Calculations on perovskite (SrTiO3)_8 containing 1 Sr-site Na and 1 Ti-site Nb (stress-free SQS, one configuration, sp. gr. Cm, pseudocubic c ≥ b ≥ a) with PBEsol on r2SCAN+rVV10 geometries (remark: not checked against measurements) yield a mean Born effective charge of Ti along a of 6.89 e, a mean Born effective charge of Ti along b of 6.94 e, a mean Born effective charge of Ti along c of 6.94 e, a mean Born effective charge of Nb along a of 7.91 e, a mean Born effective charge of Nb along b of 8.03 e and a mean Born effective charge of Nb along c of 8.03 e.